Calculated properties

## tetragonal FeLiI4 in I-4, no. 82
r2SCAN50 results
calculated E_g: 5.24 eV

## TiPd2 in I4/mmm
PBEsol results
formation energy per atom: -0.64 eV/atom

## orthorhombic Ga3AlAsSb3 in Pmm2, no. 25
PET-OMAD-S (machine-learned potential) results
Debye temperature derived from elastic moduli: 261.0 K

## Ba2HfOS3 in Immm
MACE-MPA-0 (machine-learned potential) results
cell volume per atom: 24.4 Å³ per atom

## Zr3MoRu2 in P4/mmm
PET-OMat-S (machine-learned potential) results
remark: without LO-TO splitting
highest-frequency Γ mode without LO–TO splitting: 246 cm⁻¹

## monoclinic BiLaBa2O6 in C2/m, no. 12
PBEsol results
remark: without LO-TO splitting
highest-frequency Γ mode without LO–TO splitting: 630 cm⁻¹

## CaBiBO4 in C2/m
SevenNet-l3i5 (machine-learned potential) results
formation energy per atom: -2.20 eV/atom

## monoclinic RbPCl6 in C2/m, no. 12
PBEsol results
lowest ω_opt(Γ) (< 0 if imaginary): 30.04 cm⁻¹

## Y2Rh2In in Immm
optB86b-vdW results
N(E) within ~0.2 eV of E_F: 0.626 states/eV per atom

## tetragonal AlZn2Sc in P4/mmm, no. 123
PBEsol results
elastic constant C13: 67.32 GPa
elastic constant C33: 125.5 GPa
elastic constant C44: 70.32 GPa
Drude ħω_p (rms average over x, y and z): 6.110 eV
basal-plane Drude plasma energy ħω_p: 5.872 eV
c-axis unscreened plasma energy: 6.559 eV

## CuInZrSe3 in P21/m
r2SCAN results
average distance from the Cu site to its 8 nearest neighbors: 2.682 Å

## NbV2Au9 in P-3m1
HSEsol results
remark: doubtful: the cell and its end members may not have kept one structure
VAu3–NbAu3 mixing energy (Pm-3m endmembers as reference): -29.66 meV atom⁻¹

## orthorhombic Pt5Mn in Cmmm, no. 65
HSE06 results
cell volume per atom: 15.1 Å³ per atom

## tetrataenite (FeNi), +1.5% [100] uniaxial strain
WC results
N(E) within ~0.2 eV of E_F: 0.663 states/eV per atom
electron spin polarization in an energy window around E_F: -45.59 %
maximum site-projected spin moment: 2.642 μ_B
experiment: unstrained Fe0.5Ni0.5 (alloy, Fm-3m): ordered moment = 2.54 μB (single crystal, for Fe, 300 K, disordered, neutron scattering)

## monoclinic AlMgBF8 in Cm, no. 8
rVV10 results
max. Γ phonon freq. (computed cell): 1104 cm⁻¹
MgB2F8–MgAl2F8 mixing energy (C2/m endmembers as reference): 9.836 meV atom⁻¹

## chalcopyrite CuGaSe2 in I-42d
HSE06 results
a-axis length: 5.650 Å
length of lattice vector c: 11.11 Å
ρ: 5.455 g/cm³
mean nearest-neighbour distance: 2.431 Å
shortest Se–X distance (X in the first shell): 2.429 Å
longest center-to-vertex distance in the Se coordination polyhedron: 2.437 Å
experiment: a = 5.618, c = 11.01 Å (chalcopyrite, 298 K), density = 5.56 g/cm³ (chalcopyrite)